| Formula | System | Method | Remark | C_Q (e²qQ/h) of ¹¹⁵In [MHz] |
|---|---|---|---|---|
| amorphous InGaZnO4 of low density (4.75 g/cm³) | In atom (bonded to 5 O; to 6 O without the defect; 3.20 Å from the defect) at an O vacancy holding two H (charge 0; as two H on metals; the missing O was bonded to 2 In and 1 Zn; nearest metals In at 2.1 Å, In at 2.5 Å, Zn at 2.5 Å, Zn at 2.6 Å and Zn at 3.7 Å) | LAK on r2SCAN geometries | such values missed their lab check, which had only other elements; a learned potential made the glass | 107 |